Task: estimate the revPBE+D3(BJ) result for the (010) surface of CaCdS2O8 in Amm2 (10.4 Å film) (remark: doubtful: it includes the strain energy of another functional's geometry).
Answer: surface energy 0.45 J/m2